Sb at the Se position (next to 6 Ge) in Sn2Ge5Se2Te5 (space group Cm, monoclinic) (substitution level 1/6) was studied in PET-OMat-S (machine-learned potential), where its ΔE_sub equals 0.80 eV.
Within AM05, Pb substituting for Sn in Ag6SnSb (space group P4/mmm) (1 in 4) (remark: doubtful: it includes the strain energy of another functional's geometry) is found to have a ΔE_sub of 0.47 eV.
Within HSE06 hybrid DFT, I substituting for Te (site 3 of 3) in MgZn2Te3 (space group Cc) (1 in 18) is found to have a ΔE_sub of 1.76 eV.
Within DFT (PBEsol), Si at the As position in SrPd2SnAs (space group Cmme, orthorhombic) (substitution level 1/6) is found to have a ΔE_sub of 0.13 eV.
Within DFT (PBEsol), Ni at the Cu position (next to 4 Cu and 8 Rh) in Rh4Cu5 (space group I4/mmm, tetragonal) (substitution level 1/15) is found to have a ΔE_sub of -0.02 eV.
Ag at the Mg position (next to 1 Bi, 1 In and 10 Mg) in Mg14InBi (space group P-6m2, hexagonal) (substitution level 1/42) was studied in r²SCAN+rVV10, where its ΔE_sub equals -0.15 eV.
Ge at the Ga position in Cu2InGaTe4 (space group I-42m, tetragonal) (substitution level 1/4) was studied in optB88-vdW (remark: doubtful: it includes the strain energy of another functional's geometry), where its ΔE_sub equals 1.01 eV.
Within HSE06 hybrid DFT, Zr at the Ti position (site 2 of 3) in Ti5MoCo4 (space group P4/mmm, tetragonal) (substitution level 1/20) is found to have a ΔE_sub of 0.40 eV.
Ge substituting for P (site 3 of 3) in In5AlP6 (space group C2) (1 in 18) was studied in r2SCAN meta-GGA, where its ΔE_sub equals 1.91 eV.
Hf at the Cu position in wurtzite-stannite MgCu2SiS4 (substitution level 1/8) was studied in DFT-LDA (remark: doubtful: it includes the strain energy of another functional's geometry), where its ΔE_sub equals 1.26 eV.
La substituting for Sr (15-fold site) in Sr3PtSn3 (space group P-1) (1 in 12) was studied in DFT (PBEsol), where its ΔE_sub equals -0.44 eV.
Zn substituting for Co in Sr2CoNbO6 (space group Fm-3m) (1 in 4) was studied in DFT (PBEsol) (remark: doubtful), where its ΔE_sub equals 0.56 eV.
Cd at the Zn position in Pt5PdZn2 (space group Pbam, orthorhombic) (substitution level 1/8) was studied in HSE06 hybrid DFT (remark: doubtful: it includes the strain energy of another functional's geometry), where its ΔE_sub equals 0.64 eV.
C at the N position (site 1 of 6) in Sc4InAlN6 (space group P3m1, trigonal) (substitution level 1/24) was studied in DFT (PBEsol), where its ΔE_sub equals 4.06 eV.
Within BLYP, Re at the Si position in Y5Si3 (space group P63/mcm, hexagonal) (substitution level 1/12) (remark: doubtful: it includes the strain energy of another functional's geometry) is found to have a ΔE_sub of 2.06 eV.
Within r²SCAN+rVV10, C at the O position (site 1 of 2) in trirutile Ta2VO6 (substitution level 1/24) (remark: not the ground state) is found to have a ΔE_sub of 6.03 eV.